At the r2SCAN level, In on Ga's site next to Si on Ga's site in wurtzite GaN (P63mc) (charge +1, C1 symmetry, local vibrational mode: the 6th highest of 7, in a phonon gap) shows a proportion of the vibrational mode's kinetic energy localised on the silicon of the defect of 0.42, a fractional contribution to the kinetic energy of the mode from one nitrogen atom located 1.78 Å from the defect silicon of 0.11, a fractional contribution to the kinetic energy of the mode from one nitrogen atom located 1.77 Å from the defect silicon of 0.10, a kinetic energy distribution (KED) fraction for one gallium atom in the vicinity of the defect of 0.06, a fractional contribution to the kinetic energy of the mode from one nitrogen atom located 1.79 Å from the defect silicon of 0.04 and a fractional contribution to the kinetic energy of the mode from one nitrogen atom located 1.76 Å from the defect silicon of 0.04.
At the optB88-vdW//rev-vdW-DF2 level, SiCl<sub>2</sub>* dissociation to SiCl* and Cl* on the Co/Si-terminated CoSi(100) surface at a preadsorbed O coverage of 10.2 nm⁻² (in-plane cell area 1.17 nm²) (remark: the same calculation in rev-vdW-DF2 missed its lab check on clean surfaces' barriers; the saddle has no imaginary mode on a rigid slab; the surface itself rearranges; counts from the reactant's rearranged layer; may include a further rebuilding of the surface; the top lies below the separated reactants or products) shows a change in transition-state energy from the clean surface, with both energies relative to the gas of -0.21 eV.
According to LDA on r2SCAN+rVV10 geometries, a freestanding (101)-oriented ZrO<sub>2</sub> thin film 8 cation layers thick, cut from the ferroelectric orthorhombic Pca2_1 phase (bare surfaces, in-plane lattice vectors optimized, as-cleaved areas, polar c-axis, faces assigned from the as-cleaved polarization) (remark: not checked against measurements; the film left that phase as it relaxed, and what it became depends on the search) has a vacuum level on the side the polarization points toward minus that on the opposite side of -0.01 eV.
According to r2SCAN, Pt (Fm-3m, #225) (under [111] uniaxial tensile stress) (remark: a lower, probably false magnetic state was set aside; past the first instability in r2SCAN) has a volumetric strain at a tensile strain of 20% of 10.2 %, a volumetric strain at a tensile strain of 22.5% of 11.9 %, a volumetric strain at a tensile strain of 25% of 13.7 %, a volumetric strain at a tensile strain of 27.5% of 15.5 % and a volumetric strain at a tensile strain of 30% of 17.3 %.
According to r2SCAN, TiO<sub>2</sub> (I4<sub>1</sub>/amd, #141) (anatase, tension in the [100] direction, remaining stresses allowed to relax) has a ρv² of the slowest elastic wave at 2.5% elongation of 39.5 GPa.
According to HSE06, a defect pair of a substitutional Mg impurity at the Ga site and a substitutional Sn impurity at the Ga site in GaAs (most stable configuration of each charge state) has a formation energy relative to the unstrained crystal at -1.5% hydrostatic volume strain, defect charge 0 of 122 meV, a formation energy relative to the unstrained crystal at +1.5% hydrostatic volume strain, defect charge 0 of -118 meV, a formation energy shift for q = 0 under -2% in-plane biaxial strain on (001), energetically preferred orientation of 172 meV, a formation energy shift for q = 0 under +2% in-plane biaxial strain on (001), energetically preferred orientation of -191 meV, a formation energy at -1% strain under [110] uniaxial stress relative to the unstrained crystal, charge state 0, energetically most favourable orientation of 40 meV and a formation energy at +1% strain under [110] uniaxial stress relative to the unstrained crystal, charge state 0, energetically most favourable orientation of -48 meV.
According to r2SCAN-D4/SMD//B3LYP-D4, the aqueous cleavage of the Si-Ge bond of SiH-Ge at a corner of a ten-atom cage cut from silicon and capped with H, as on a (111) face, with Si elsewhere (a cluster model of SiGe) by HF2⁻ (3 further explicit waters, etchant at 1 mol/L, associative path) (remark: this method missed its lab check) has a complexation free energy at 25 °C (reactant complex minus separated reactants) of 25.4 kJ mol⁻¹, a G<sub>rel</sub> of the 1st TS (forming Si–F bond, 25 °C, zero at separated reactants) of 60.8 kJ mol⁻¹, a relative free energy ΔG of the adduct IM1 at 25 °C (separated reactants taken as zero) of 53.5 kJ mol⁻¹, a ΔG of the second intermediate vs. separated reactants (bond broken, new group bound to the center, 25 °C) of 74.3 kJ mol⁻¹, a ΔG(TS3, H transfer) vs. separated reactants at 25 °C of 72.6 kJ mol⁻¹ and a relative Gibbs energy of the post-reaction complex (25 °C, separated reactants as zero) of -11.8 kJ mol⁻¹.
At the r2SCAN level, an In dangling bond (backed by two P and one O) with added H near the interface of HfO2 on In-terminated InP(001) (1.0 Å into the InP from interface 2, the lower cation-terminated (001) face of InP against HfO2) (remark: one site in one model; a lower structure may be missing; a form with H as a separate proton is probably lower; not checked against measurements) shows an energy cost of removing the bound H as a free atom with the Fermi energy at the valence band edge E<sub>v</sub> of InP of 0.92 eV.